| compound | symmetry | case | theory | result | measured |
|---|---|---|---|---|---|
| L10 FeNi | P4/mmm | - | r2SCAN-L | density of states within about 0.2 eV of the Fermi level 0.597 states/eV per atom; mean Fermi velocity 5.020 10⁵ m/s; spin polarisation near the Fermi level -52.13 %; largest spin moment on one atom 2.720 μB | Fe0.5Ni0.5 (alloy, Fm-3m): ordered moment = 2.54 μB (single crystal, for Fe, 300 K, disordered, neutron scattering) |
| Ba2Sr4TiO8 | I4/mmm | - | LAK | median energy of the optical transitions 8.506 eV | - |
| Hf2TaB6 | P6/mmm | - | r2SCAN-L | energy of formation -0.87 eV per atom | - |
| gamma-CuTi-type TiAg | - | - | PET-MAD-S 1.6 (machine-learned potential) | bulk modulus 109 GPa | - |
| CuH | P63mc | - | HSE06 | calculated smallest direct gap 2.470 eV | - |
| TbPtBi | F-43m | on the lattice of TbPtSb | LDA (VWN) | calculated band gap 0.00 eV | - |
| UCu2P2O10 | C2/m | +3% biaxial strain in the (010) plane | HSE06 | calculated band gap 3.78 eV | - |
| Cu2MgCl4 | Aem2 | - | PBEsol | lattice constant a 7.411 Å; lattice constant b 7.694 Å; lattice constant c 10.61 Å; density 3.218 g/cm³; mean distance to the nearest neighbour 2.280 Å; shortest distance from Mg to its first shell of neighbours 2.335 Å | - |